1. Ta-substituted 2H-WS$_{2}$ (P63/mmc, 12.5% of the W sublattice, 2.3×10²¹ dopants/cm³), bulk layered crystal, periodic array of neutral dopants, at the undoped r2SCAN+rVV10 lattice, no spin-orbit coupling: r²SCAN on r²SCAN+rVV10 geometries (remark: not checked against measurements) number of free holes per dopant 1
2. bare copper(111), reaction Si2Cl6 → Si(SiCl3)Cl2* + Cl* at a full inhibitor layer of butanethiol (bound by BuSH → C4H9S* + ½ H2; 6.1 per nm²), less one molecule per cell,, 1.48 nm² cell, gas at 10 Pa: transition-state theory on r²SCAN+rVV10 (remark: not checked against measurements; with estimated vibrations) log10 of the prefactor of the reaction from the adsorbed state in s⁻¹ (400 °C) 13.0, log10 of the rate constant of the reaction from the adsorbed state in s⁻¹ (400 °C) 1.8